First-principles data

* NiAu2Bi4 in R-3m, rhombohedral: r2SCAN+rVV10 spectral reflectance R(λ) at 450 nm 69 %, spectral reflectance R(λ) at 550 nm 69 %, spectral reflectance R(λ) at 633 nm 70 %, spectral reflectance R(λ) at 650 nm 70 %
* Sc5HfSb6 in C2/m, monoclinic: r2SCAN+rVV10 spectral reflectance R(λ) at 450 nm 44 %, spectral reflectance R(λ) at 550 nm 44 %, spectral reflectance R(λ) at 633 nm 44 %, spectral reflectance R(λ) at 650 nm 44 %